| formula | case | functional | remark | mean bond length of 1-fold cation-coordinated Cl on the polarization-positive face [Å] | average Bader charge of Cl with 1 cation neighbour(s) at the positive polar face [e] | avg. Cl bond length (Cl CN = 2, positive polar face) [Å] | mean Bader partial charge on chlorine atoms bridging 2 cations at the face toward which the polarization points [e] | avg. O bond length (O CN = 2, positive polar face) [Å] | mean Bader partial charge on oxygen atoms bridging 2 cations at the face toward which the polarization points [e] |
|---|---|---|---|---|---|---|---|---|---|
| vacuum-separated Hf0.5Zr0.5O2 (101) slab containing 8 cation planes and constructed from the non-centrosymmetric orthorhombic structure (space group Pca2_1) | polar axis c, Hf and Zr in alternate planes, with 1 × (O replaced by 2 Cl) on each face per 37 Å² cell | r2SCAN+rVV10 | not checked against measurements; it may have no barrier to the lower form; only metastable | 2.37 | -0.64 | 2.61 | -0.68 | 1.96 | -1.19 |